Simulation summary

Task: estimate the Slack's formula on r2SCAN+rVV10's elastic constants result for monoclinic CuZnGaTe3 [Cm].
Answer: Slack-model lattice thermal conductivity κL at 300 K 3.89 W/m-K

Task: estimate the HSE06+D3 result for rhombohedral GaAlSb2 [R3m].
Answer: calculated direct band gap 1.21 eV, density ρ 5.07 g/cm³ and energy relative to competing phases 4 meV per atom

Q: What does r2SCAN+U give for Ni2Mn3O8 [C2/m]?
A: The calculated electronic band gap is 1.8 eV.

Task: estimate the r2SCAN+U+rVV10 result for cubic CaCu3Fe2Sb2O12 [Pn-3].
Answer: net magnetic moment μ 0.3 Bohr magnetons per atom